Computed values

With LDA, we obtain for InGa3S2Se4 (P1, triclinic) (remark: doubtful: it includes the strain energy of another functional's geometry) a mixing energy relative to Ga2SSe2 and In2SSe2 in the Imm2 structure of 2.669 meV per atom.